Calculated properties

Task: estimate the DFT-HSE06 result for CrLi2Br4 [C2/m] (-0.8% biaxial strain in the (010) plane).
Answer: calculated band gap 2.9 eV

Q: What does DFT (LDA) give for ZrSr2O2Se2 [I4/mmm]?
A: The formation energy is -2.7 eV per atom.